Q: What does HSE06@PBE give for monoclinic ordered In$_{0.25}$Ga$_{0.5}$Al$_{0.25}$P (#6) (-1% uniaxial strain along [001])?
A: The calculated band gap is 2.04 eV.